Simulation summary

## Cu2TiO4 (Imma, orthorhombic)
r²SCAN+U results
shear modulus μ: 52 GPa
E-modulus: 141 GPa

## BiNbO3 (F-43m)
r²SCAN+rVV10 results
volumetric mass density: 7.70 g/cc
decomposition energy ΔEd (compound minus competing phases): 162 meV atom⁻¹
E_coh per atom: 5.72 eV per atom